{"compound": "Al2InN4Sc", "space_group": "Cmmm, no. 65", "system": "under 6 GPa pressure", "method": "MACE-MPA-0 (machine-learned potential)", "volume [Å3/atom]": 10}
{"compound": "high-temperature cubic Ni3Sn", "system": "under 16 GPa pressure", "method": "DFT (PBEsol)", "density of states within about 0.2 eV of the Fermi energy [states/eV per atom]": 0.621, "mean Fermi velocity ⟨vF⟩ [10⁵ m/s]": 5.127}
{"compound": "MoPtSi3Ti", "space_group": "Amm2, no. 38", "system": "uniaxial strain ε = +1.2% along [001]", "method": "mBEEF", "calculated band gap [eV]": 0.0}
{"compound": "Mg2Ti5", "space_group": "C2/m, no. 12", "method": "DFT (PBEsol)", "volume [Å3/atom]": 18}
{"compound": "Cu2GaSc2", "space_group": "P4/mbm, no. 127", "method": "DFT (PBEsol)", "reflectance R at λ = 589 nm [%]": 53.89, "n(589 nm)": 2.865, "optical constant k at λ = 589 nm": 3.149, "n(193 nm)": 1.240, "optical constant k at λ = 193 nm": 1.887}
{"compound": "Co7CuNbTa3", "space_group": "P3m1, no. 156", "system": "strained +3% in shear between [1-100] and [0001]", "method": "DFT (PBEsol)", "density of states within about 0.4 eV of the Fermi energy [states/eV per atom]": 1.341, "DOS spin polarization near EF [%]": -7.70, "highest spin moment of any atom [μB]": 0.754, "ΔE vs. the undeformed cell [meV atom⁻¹]": 2.359, "shear stress σs [GPa]": 2.062}
{"compound": "V2Mn", "space_group": "I4/mmm", "method": "DFT (r2SCAN)", "density of states within about 0.2 eV of the Fermi energy [states/eV per atom]": 0.464, "mean Fermi velocity ⟨vF⟩ [10⁵ m/s]": 5.122}
{"compound": "Cr6GaGe", "space_group": "Pm-3, no. 200", "method": "MACE-MPA-0 (machine-learned potential)", "Voigt–Reuss–Hill shear modulus [GPa]": 129.0, "E_Hill [GPa]": 320.6, "second-order elastic constant C11 [GPa]": 407.5, "second-order elastic constant C12 [GPa]": 108.0, "second-order elastic constant C44 [GPa]": 116.8, "Hill-averaged Poisson ratio": 0.243}